Simulation summary

We ran PBEsol on the (10-10) Ga3CoZr2 surface in P6_3/mmc (4.5-Å-thick slab) and found that its total magnetic moment per atom is 0.18 Bohr magnetons per atom.
We ran r²SCAN on the (100) Fe2La3B2N3 surface in I4/mmm (7.3-Å-thick slab) and found that its total magnetic moment per atom is 0.40 Bohr magnetons per atom.
We ran HISS on the (100) Ti2NbHfO8 surface in Cmmm (9.9-Å-thick slab) and found that its total magnetic moment per atom is 0.08 Bohr magnetons per atom.
When Co6TaZrSc4 in I4/mmm is calculated with LDA, the total magnetic moment per atom is 0.10 Bohr magnetons per atom.
We ran HSE12s on the (110) surface of Co2GaGe in Fm-3m (8.1 Å film) and found that its total magnetic moment per atom is 0.88 Bohr magnetons per atom.
When the (001) surface of MnB in Cmcm (4.4 Å film) is calculated with r2SCAN+rVV10, the total magnetic moment per atom is 1.21 Bohr magnetons per atom.
When a free-standing 2D crystal of MnV2Br6 in C2/m (number of layers: 1) is calculated with r2SCAN+rVV10 (remark: not the ground state), the total magnetic moment per atom is 1.22 Bohr magnetons per atom.
When the (11-20) surface of TlMnAsI6 in P312 (7.3 Å film) is calculated with PBEsol+SOC, the total magnetic moment per atom is 0.56 Bohr magnetons per atom.
When a (110)-oriented slab of MnInI3 (thickness: approx. 8 Å, indexing: ordered cell, substitution: Br for outermost I) is calculated with PBEsol, the total magnetic moment per atom is 1.00 Bohr magnetons per atom.
We ran PBEsol on the (110) Rh4CrTi5 surface in P4/mmm (6.3-Å-thick slab) and found that its total magnetic moment per atom is 0.22 Bohr magnetons per atom.
When CoErC in P4_2/mmc is calculated with HSE06, the total magnetic moment per atom is 1.54 Bohr magnetons per atom.
When CeCuOTe in P4/nmm is calculated with PBEsol, the total magnetic moment per atom is 0.25 Bohr magnetons per atom.
We ran r2SCAN+SOC on Ir5Cr in Cmmm and found that its total magnetic moment per atom is 0.18 Bohr magnetons per atom.
When Heusler AlCo2Ti is calculated with WC, the total magnetic moment per atom is 0.24 Bohr magnetons per atom. Experiment gives it a saturation moment per atom of 0.175 μB (L2_1).
When Al5NiPt2Co2 in Amm2 is calculated with HSE12, the total magnetic moment per atom is 0.28 Bohr magnetons per atom.
When PdCo2Sc3 in P4/mmm is calculated with PBEsol+SOC, the total magnetic moment per atom is 0.14 Bohr magnetons per atom.